Simulation summary

Calculations on ScIn2N3 in Immm, No. 71 with PBEsol yield a calculated band gap of 0.85 eV.
With LDA, we obtain for Cd3HgS3Se in Cm a calculated band gap of 0.42 eV.
Calculations on ZnCd2Hg4STe6 in Cm with optPBE-vdW yield a calculated band gap of 0.00 eV.
Calculations on Mg3La4Ge in P4/mmm, No. 123 with HSE12s yield a calculated band gap of 0.00 eV.
Calculations on PuGe3(111) in Pm-3m, No. 221 (7.2 Å film) with PBEsol+D3(BJ) (remark: not the ground state) yield a calculated band gap of 0.00 eV.
With HSE06, we obtain for the (100) surface of Mg3Pb4Se7 in C2/m (8.3 Å film) a calculated band gap of 1.24 eV.
With r2SCAN, we obtain for CoIn6Bi2 in P-62m, No. 189 a calculated band gap of 0.00 eV.
Calculations on Hf2Ag7Au in Amm2, No. 38 with HSE06 yield a calculated band gap of 0.00 eV.